cubic cobalt monogermanide | PET-OMat-S (machine-learned potential) | formation energy from the elements: -0.21 eV atom⁻¹
ordered In0.5GaAl0.5O3 [Cm, monoclinic] | DFT-PBE | formation energy from the elements: -2.12 eV atom⁻¹
GeBi2Sb2Te7 [P-3m1, trigonal] | rev-vdW-DF2 | formation energy from the elements: -0.16 eV atom⁻¹
PdSb [F-43m] | RPBE | formation energy from the elements: -0.05 eV atom⁻¹